Calculated properties

At the HSE06 with spin-orbit coupling level, AlSiP [R3m] (plane: (0 1 2), donors: 5, acceptors: 5, bias: 0.3) shows a calculated smallest vertical gap relative to the band gap Eg of 0.84 eV and an n-side electron DOS mass of 1.63 m_0. According to r2SCAN, Y3GaO6 [Cmc2_1] has a largest squared coupling factor of the longitudinal thickness mode of 0.3 %, a highest longitudinal piezoelectric charge constant of 2.3 pC/N, a maximum longitudinal piezoelectric constant e33 of 0.27 C/m2, a largest transverse piezoelectric stress coefficient e31,f of a film clamped in plane of 0.35 C/m2, a maximum piezoelectric voltage constant g33 of 19.2 mV m/N and a maximum piezoelectric energy-harvesting FOM (e31,f)²/(ε_0ε_r) of 1.0 GPa. At the HSE06 level, Mg3BN3 [P63/mmc] shows a calculated band gap of 2.59 eV. At the r2SCAN level, the (01-12) surface of delafossite AgScO2 [R-3m] shows an IP of 5.43 eV. At the r2SCAN level, the (210) surface plane of ordered Ti2Ga2.5Al0.5 [P4/m] shows a specific surface energy of 1.69 J/m^2. At the r2SCAN+D4 level, Nb3Se4 [P63/m] shows a median-to-maximum ratio of the plasma frequencies along the three principal axes of 0.20 and a planar-surface αs of 60 %. At the r2SCAN+rVV10 level, GeTeS [P2_1/c] shows a phononic thermal conductivity κph parallel to the crystallographic a axis at room temperature from the BTE at the r2SCAN level of 1.24 W m⁻¹ K⁻¹, a κ_lat,b (300 K, BTE, r2SCAN) of 1.98 W m⁻¹ K⁻¹, a c-axis κ_lat at room temperature from first-principles Boltzmann transport (r²SCAN) of 3.12 W m⁻¹ K⁻¹, a thermal-conductivity-weighted median phonon mean free path at room temperature from r2SCAN BTE calculations of 33.3 nm, an average lattice thermal conductivity κL at room temperature without isotope scattering (Boltzmann transport equation, r2SCAN) of 2.17 W m⁻¹ K⁻¹ and a r2SCAN BTE 4ph share of heat-carrying phonon scattering at room temperature of 10.5 %. According to r2SCAN+U, fresnoite-type K2V3O8 has a D_calc of 2.87 g cm⁻³ and a formation energy with respect to competing phases of -16 meV/atom. At the r2SCAN level, La3Sn4 [Cmcm] shows a median-to-maximum ratio of the plasma frequencies along the three principal axes of 0.99, a planar-surface αs of 47 %, a visible light transmission (VLT) at 10 nm film thickness of 24 %, a quasi-static Q_LSPR (−ε1/ε2) at 633 nm of 0.00, a reflectivity at 633 nm of 52 % and a difference in %R between polarizations (λ = 633 nm) of 5 points. At the r2SCAN level, half-Heusler CoMnTe shows an incompressibility of 116 GPa. At the r2SCAN+rVV10 level, the (10-11) surface of CaZn2Sb2 [P-3m1] shows a specific surface energy of 0.48 J/m^2. According to r2SCAN, the (310) surface plane of YNi4Ge2 [P4_2/mnm] (without spin polarization) has a WF of 4.05 eV. At the r2SCAN level, the (101) surface plane of B19 MoPt shows a specific surface energy of 2.90 J/m^2. At the r2SCAN with independent particles and G0W0's gap level, rhombohedral BiFeO3 [R3c] (gap: G0W0, wavelength: 193, thickness: 500) shows a polarization-dependent absorption edge shift of 0.04 eV, an optical absorption coefficient α at 193 nm of 99.245 per μm, a theoretical maximum solar cell efficiency for a film 500 nm thick of 4.7 %, an electronic contribution to the relative permittivity at the independent-particle level of 6.60 and a Vd of 8.6. According to r2SCAN, the (100) surface plane of BeCN2 [I-4m2] has an IP of 6.33 eV. According to r2SCAN, from the Fermi surface, KHf4Se8 [R-3m] has a ⟨ħω_p⟩ of 2.19 eV.